DFT results

At the MACE-MPA-0 (machine-learned potential) level, the point defect V_Sr× in In6Ag3Sr2 (P31m) (33-atom cell, from the pure elements) shows a formation energy of 2.38 eV.
According to optB88-vdW, the point defect C_i× in AgZr4Hf (P4/mmm) (24-atom cell, from the pure elements) (remark: doubtful: it includes the strain energy of another functional's geometry) has a formation energy of -1.83 eV.
At the r2SCAN+SOC level, the point defect V_Pt× in PtRhCa6 (P-31c) (32-atom cell, from the pure elements) (remark: doubtful: it includes the strain energy of another functional's geometry) shows a formation energy of 2.11 eV.
At the HSE06 level, the point defect V_Zn× in ordered Hg0.75Zn0.25S (P-43m) (32-atom cell, from the pure elements) (remark: doubtful: it includes the strain energy of another functional's geometry) shows a formation energy of 4.82 eV.